Computed values

- a-SiO2 after densification, one CH4 molecule, at the bottleneck of one simulation cell, within a ring of 7 Si and 7 O, centered 1.84 Å from the nearest atom of the unperturbed glass, shortest contact H···O 1.99 Å: rev-vdW-DF2 on r²SCAN+rVV10 geometries (remark: not checked against measurements; the glass is a bond-switching model) barrier to permeation (highest point of the easiest path through the glass, relative to the free gas) 3.45 eV, barrier to diffusion (highest point of the easiest path through the glass, relative to the lowest site) 2.91 eV
- ClF3 on a clean silicon (100) surface, p(2×2) reconstruction with asymmetric (buckled) dimers, coverage 0.85 per nm², reacted: split into Cl (on Si) and 3 × F (on Si), 3 Cl-F bonds opened: r²SCAN+rVV10 shortest bond from adsorbate Cl to surface Si 2.07 Å, shortest bond from adsorbate F to surface Si 1.60 Å
- beta-Si3N4 (space group #176), complex formed by an O-for-N substitution and a P-for-Si substitution, charge +1, spin 1/2, on the N site with 3 Si at a mean 1.73 Å, about Cs symmetry, nucleus: Si with 4 N at 1.72 to 1.78 Å, 3.07 Å from the atom with the most spin, mean of 2 alike: r²SCAN on HSE06 geometries (remark: this charge is never the stable one) net spin on the atom (in its Voronoi cell) 0.008 electrons
- TiN (space group #225), Ag diffusion by exchange with a vacancy, N-site substitutional–vacancy pair, vacancy also on the N site: PBEsol on r²SCAN geometries (remark: the same calculation in r2SCAN missed its lab check) activation energy of diffusion at a fixed vacancy concentration 3.51 eV
- amorphous 3:1:1 indium-gallium-zinc oxide, O atom (bonded to 4 In; 3.08 Å from the defect) at an O vacancy holding one H (charge +1; as H on metal; the missing O was bonded to 2 In, 1 Ga and 1 Zn; nearest metals Ga at 1.9 Å, In at 2.4 Å, In at 2.5 Å, Zn at 2.6 Å and In at 3.4 Å): r²SCAN (remark: not checked against measurements; a learned potential made the glass; without the cell's charged background, about 0.2 eV higher per unit of positive charge; with the core hole its sign may differ) initial-state O 1s binding-energy shift (relative to its element's mean in the defect-free film) 0.21 eV, initial-state O 1s binding-energy shift (relative to the same atom without the defect) 0.13 eV
- low-density amorphous structure of InGaZnO4 at 5.24 grams per cubic centimetre, O atom (bonded to 3 In and 1 Zn; 2.67 Å from the defect) at interstitial H (charge -1; as a hydroxyl; nearest metals Ga at 2.4 Å, Zn at 2.8 Å, In at 2.9 Å, Ga at 3.0 Å and Ga at 3.2 Å): HSE06 on r²SCAN geometries (remark: such values missed their lab check; a learned potential made the glass; it may ionize in a larger cell; metals trap two of the electrons, and in HSE06 such forms are almost never as stable as charge +1; includes a lasting rearrangement of the glass) quadrupole coupling C_Q of ¹⁷O 2.99 MHz
- the Σ3 (77-8)/(-1-14)[1-10] asymmetric tilt grain boundary in bcc W: PBEsol + Landauer transport (remark: the same calculation in r2SCAN missed its lab check) specific resistance 1.09 fΩ m², mean electron reflection probability (incident from the (77-8) grain) 49.9 %, mean electron reflection probability (incident from the (-1-14) grain) 51.2 %, Landauer conductance per area 0.4642 ×10¹⁵ S/m²
- Sn(NMe2)4 adsorbed on fluorinated monoclinic ZrO2(-111), with 18.0 F per nm², coverage 0.75 per nm², intact: rev-vdW-DF2//r²SCAN+rVV10 (remark: not checked against measurements; the surface is metastable, as it has a lower form; a bond of the surface opens) adsorption energy (negative if bound) -2.16 eV
- initially bare Al(111), after adsorbing 1.2 Cl per nm², reaction Cl(g) → Cl(surface), 0.83 nm² cell: rev-vdW-DF2//r²SCAN+rVV10 (remark: r2SCAN+rVV10 missed its lab check) mean reaction energy (from zero up to this coverage) -3.55 eV
- gas-phase reaction HCl + SiH(NH2)3 → H2 + SiCl(NH2)3, second reactant: a molecular model of a hydride on nitride; surface modeled: silicon nitride: PBE0-D3(BJ)//ωB97X-D3(BJ) (remark: not checked against measurements) reaction enthalpy at 298 K -103.3 kJ/mol
- (Mg, Hf)-codoped w-GaN with Mg on 16.7% and Hf on 16.7% of cation sites, fully relaxed, single Ga32Mg8Hf8N48 SQS: r²SCAN (remark: not checked against measurements) longitudinal sound speed along c at open circuit 6.55 km/s
- one Nb atom on a substrate-free 1T-PtSe2 single layer with an isolated Se vacancy in the upper atomic plane of Se: r²SCAN+rVV10 (remark: this method missed its lab check; a lower state that displaces an atom of the sheet isn't counted) binding energy (at its deepest site, against the free atom, positive if bound) 6.42 eV, energy relative to bulk Nb (at its deepest site) 0.35 eV